According to PET-MAD-S 1.6+D3(BJ) (machine-learned potential), ScInTe3 (P21/m) has a lowest Γ-point phonon frequency excluding acoustic modes (imaginary reported as negative) of 23.86 cm⁻¹.